1. rock-salt SnSe [Fm$\bar{3}$m], ε$_{biax}$ = -2% in the (001) plane: DFT (PBEsol) energy difference ΔE with respect to the unstrained lattice 11.93 meV atom⁻¹, average of the two in-plane principal stresses (tension taken as positive) -3.598 GPa
2. Ga1 In3 S1 Se3 [P3m1], ε$_{biax}$ = -1% in the (0001) plane: r2SCAN+D3(BJ) energy difference ΔE with respect to the unstrained lattice 1.705 meV atom⁻¹, average of the two in-plane principal stresses (tension taken as positive) -1.004 GPa
3. In1 N4 Sc1 Y2 [P2/m], ε$_{biax}$ = -1% in the (010) plane: MACE-MPA-0+D3(BJ) (machine-learned potential) energy difference ΔE with respect to the unstrained lattice 3.159 meV atom⁻¹, average of the two in-plane principal stresses (tension taken as positive) -3.907 GPa
4. PtCo3Si4 [Amm2], +3.38% shear strain between [100] and [001]: MACE-MPA-0 (machine-learned potential) energy difference ΔE with respect to the unstrained lattice 3.691 meV atom⁻¹, shear stress σ$_{s}$ 2.914 GPa